compound & system & functional & remark & minimum log10 ratio of the uptake rate on Mo(110) to that on AlN at 250 °C & minimum log10 ratio of the uptake rate on Mo(110) to that on AlN at 400 °C & minimum log10 ratio of the uptake rate on Mo(110) to that on AlN at 550 °C & upper end of the range of log10(rate on Mo(110) / rate on AlN) for uptake at 250 °C & upper end of the range of log10(rate on Mo(110) / rate on AlN) for uptake at 400 °C & upper end of the range of log10(rate on Mo(110) / rate on AlN) for uptake at 550 °C \\
\hline
bare Mo(110) versus AlN(0001), with NH2 on three in four of the top Al atoms and NH3 on the rest & initial uptake of MoO2Cl2 after the inhibitor bis(dimethylamino)dimethylsilane (100 Pa; a layer with a one-molecule gap in each cell wherever it stays), precursor at 10 Pa & transition-state theory on rev-vdW-DF2//r2SCAN+rVV10 (no better than guessing on published processes) & this method missed its lab check on sticking probabilities; first steps on ideal surfaces, not a film's selectivity; the limits are for a further step that takes 1 s or no time; this approach missed its lab check on selectivity; uptake on AlN is rough; uptake on Mo(110) is rough & 3.9 & 4.4 & 4.6 & 7.1 & 6.8 & 6.6 \\